First-principles data

Compound  System  Theory  Remark  Zn 1s XPS binding energy shift (initial-state approximation) referenced to the mean of all Zn sites in the defect-free film [eV]  Initial-state Zn 1s core-level binding energy shift relative to the same atom in the defect-free structure [eV]
a-InGaZnO$_{4}$ (cooling rate 270 K/ps)  Zn atom (bonded to 5 O; to 4 O without the defect; 3.52 Å from the defect) at an O vacancy (charge +2; the missing O was bonded to 1 In, 1 Ga and 1 Zn; nearest metals Zn at 1.7 Å, In at 2.1 Å, Ga at 2.9 Å, Zn at 3.2 Å and Zn at 3.5 Å)  DFT (r2SCAN)  not checked against measurements; a learned potential made the glass; includes a lasting rearrangement of the glass; without the cell's charged background, about 0.2 eV higher per unit of positive charge; with the core hole its sign may differ  -0.04  0.07